Computed values

- TiWO$_{4}$(1 0 0) surface (space group #18), film thickness 9.3 Å: r²SCAN calculated band gap 0.36 eV
- AlCo$_{2}$Ti, film with its surfaces parallel to the (100) planes, approximately 9 Å thick, indexed in the ordered unit cell, with Ni on the outermost Al sites: vdW-DF-C09 calculated band gap 0.00 eV
- Zn$_{2}$CaRb$_{2}$Se$_{4}$(0 1 0) surface (space group #12), film thickness 4.1 Å: LDA calculated band gap 2.06 eV
- Ga$_{2}$S$_{2}$Se (space group #109): CAM-B3LYP calculated band gap 6.30 eV
- TiZrSiGe (space group #6): GGA-PBEsol calculated band gap 0.00 eV
- TiIn (space group Pmma), (001) surface, 10.2 Å film: r²SCAN calculated band gap 0.00 eV
- PtIrZr$_{4}$(1 0 1) surface (space group #124), film thickness 8.4 Å: r2SCAN+SOC calculated band gap 0.00 eV
- CoFe$_{4}$Si (space group #123): r2SCAN+rVV10 calculated band gap 0.00 eV
- SiGeS$_{4}$ (space group #88): RS-DDH calculated band gap 2.51 eV
- V$_{6}$PdPtSi$_{4}$ (space group #6): HISS calculated band gap 0.00 eV
- Ti6O (space group Cmmm), (010) surface, 4.1 Å film: WC calculated band gap 0.00 eV
- YZnGa3, (100) film, about 8 Å thick, with Al for the outermost Ga: HSE calculated band gap 0.00 eV
- Ba$_{2}$Se$_{3}$(0 1 0) surface (space group #2), film thickness 4.9 Å: HSE calculated band gap 2.75 eV
- AgK$_{2}$Cs$_{3}$Sb$_{2}$(11$\bar{2}$0) surface (space group #166), film thickness 9.3 Å: GGA-PBEsol calculated band gap 0.27 eV
- TlAlPo2 (space group I4/mcm), (101) surface, 10.7 Å film: HSE calculated band gap 1.22 eV
- Pt$_{2}$Fe (space group #141): LDA calculated band gap 0.00 eV